According to rev-vdW-DF2//r2SCAN+rVV10, the reaction Al* + 3 F* + 3 NH3(g) → Al vacancy + Al(NH2)3(g) + 3 HF(g) at a top Al atom (originally bonded to 5 F) on α-AlF3(01-12), five-coordinated site (cell area 1.92 nm²) (remark: r2SCAN+rVV10 missed its lab check on which materials etch) has an overall reaction energy per atom removed of 7.71 eV.